Simulation summary

SnGe₂Si₃N₈ in Pm, neutral vacancy on the nitrogen sublattice (site 6 of 8), simulation box of 28 atoms | PBEsol (remark: doubtful) | cell spin magnetic moment: 0.494 μ_B | highest spin moment of any atom: 0.059 μ_B